Crystal; Symmetry; Functional; Occupation n_5d per Hf atom; Hafnium 5d band centre (filled states only, valence band top at zero) [eV]; Occupation n_2p per O atom; Oxygen 2p band centre (filled states only, valence band top at zero) [eV]; Occupation n_2p per N atom; Nitrogen 2p band centre (filled states only, valence band top at zero) [eV]
Hf2ON2; P1; DFT (r2SCAN); 1.9; -3.42; 5.0; -4.24; 4.2; -2.25